DFT results

We ran r²SCAN with HSE06 band edges on the Ag3In/4H-SiC(000-1) metal-semiconductor junction (remark: this method failed its lab check) and found that its electron Schottky barrier is 2.97 eV and its hole Schottky barrier is 0.16 eV.